crystal, space group, case, theory, remark, result
orthorhombic Hf3TiCN3, Immm, -, r²SCAN+SOC, -, density of states within about 0.2 eV of the Fermi energy 0.291 states/eV per atom
orthorhombic In2SiO5, Cmcm, -, HSE06, doubtful: it includes the strain energy of another functional's geometry, formation energy from the elements -1.92 eV atom⁻¹
tetragonal Ca2LaNbO6, I4/m, -, MACE-MPA-0 (machine-learned potential), -, lowest Γ-point phonon frequency excluding acoustic modes (imaginary reported as negative) -192.2 1/cm
K2PbSe2O8, R-3m, -, HSE06, -, theoretical lowest direct band-gap energy E_dir 5.726 eV
tetragonal Pt5Cd, P4/mmm, -, MACE-MPA-0 (machine-learned potential), without LO-TO splitting, top zone-centre optical mode 170 1/cm
tetragonal Y2TeSe, P4mm, -, LDA, -, density of states within about 0.2 eV of the Fermi energy 0.476 states/eV per atom; avg. Fermi velocity vF 5.736 10⁵ m/s
hexagonal AuLaO2, P63/mmc, -, MACE-MPA-0 (machine-learned potential), -, volume 16.6 Å³/atom
orthorhombic Cd2AlPO2, Cmc21, -, PBEsol, -, GH 23.62 GPa; modulus of elasticity (Hill average) 65.26 GPa; highest zone-center phonon frequency of the computed cell 679.8 1/cm; Poisson's ratio (Hill) 0.382; polycrystalline longitudinal sound velocity 4.868 km/s; isotropic aggregate VS 2.131 km/s
V5Mo2, R-3m, on the lattice of Nb5Mo2, LDA, -, theoretical E_gap 0.00 eV
cubic IrAsTe, P213, -, PBEsol, without LO-TO splitting, top zone-centre optical mode 247 1/cm
Hf2GeN, P63/mmc, +1.2% biaxial strain in the (0001) plane, rev-vdW-DF2, -, volume 15.4 Å³/atom
CaIrN, P42/mmc, -, PBEsol, without LO-TO splitting, top zone-centre optical mode 865 1/cm